Calculated properties

At the rev-vdW-DF2 level, SiH adsorbed on Ir(100) shows a q_Bader(ads) of 0.85 e, a work function change upon adsorption at one adsorbate per 1.19 nm² of -0.15 eV and a highest adsorbate normal-mode frequency (harmonic approximation) of 2124 1/cm.